H_i in a-In-Ga-Zn-O (In:Ga:Zn = 1:1:2), average over sites / r2SCAN (remark: a learned potential made the glass; not checked against measurements; some of its traps are shallow in r2SCAN, and may ionise in a larger cell) / energy as a hydroxyl beside two trapped electrons less that as a hydride (charge -1) -0.39 eV
H_i in low-density a-InGaZnO4 (ρ = 4.75 g/cm³), average over sites / HSE06 (remark: a learned potential made the glass; not checked against measurements; some of its traps are shallow in r2SCAN, and may ionise in a larger cell) / energy as a hydroxyl beside two trapped electrons less that as a hydride (charge -1) -0.58 eV
H_i in a-In-Ga-Zn-O (In:Ga:Zn = 1:2:1), average over sites / DD-PBE0 (remark: a learned potential made the glass; not checked against measurements; some of its traps are shallow in r2SCAN, and may ionise in a larger cell) / energy as a hydroxyl beside two trapped electrons less that as a hydride (charge -1) -0.24 eV
H_i in a-In-Ga-Zn-O (In:Ga:Zn = 2:2:1), average over sites / HSE06 (relaxed in HSE06) (remark: a learned potential made the glass; not checked against measurements; some of its traps are shallow in r2SCAN, and may ionise in a larger cell) / energy as a hydroxyl beside two trapped electrons less that as a hydride (charge -1) -0.56 eV
a-In-Zn-O (In:Zn = 5:1) containing an H_i defect, average over sites / HISS (remark: a learned potential made the glass; not checked against measurements; some of its traps are shallow in r2SCAN, and may ionise in a larger cell) / energy as a hydroxyl beside two trapped electrons less that as a hydride (charge -1) -0.35 eV